Task: estimate the Boltzmann equation in r2SCAN result for TiOS (P2₁3).
Answer: Wigner coherence term as a fraction of the total lattice thermal conductivity at 300 K (r2SCAN, Boltzmann transport) 2.83 %, max-to-min anisotropy ratio of the phonon thermal conductivity at 300 K from r²SCAN BTE calculations 1.00, smallest eigenvalue of the κL tensor at 300 K (r2SCAN-BTE) 9.08 W/m·K, mean relative phonon linewidth at 300 K (BTE, r2SCAN) 1.18 % and r²SCAN-calculated mean κph at 300 K 9.08 W/m·K